We ran r2SCAN + SOC on Mg2PSe (Cmmm) and found that its valence spin splitting is 0.00 meV, its valence spin splitting coefficient α is 0.00 eV Å, its conduction spin splitting is 0.00 meV and its conduction spin splitting coefficient α is 0.00 eV Å. When the Fr-Ga compound Fr2Ga3 (I4/mmm) is calculated with r2SCAN + SOC, the valence spin splitting is 0.00 meV, the valence spin splitting coefficient α is 0.00 eV Å, the conduction spin splitting is 0.00 meV and the conduction spin splitting coefficient α is 0.00 eV Å.